{"formula": "gas-phase dissociative ionization e⁻ + S(OH)(OEt) → S(OH) + OEt⁺ (rearranged) + 2 e⁻", "xc": "ωB97M-V//ωB97X-D3(BJ)", "remark": "not checked against measurements", "thermochemical threshold energy at 0 K [eV]": 9.00}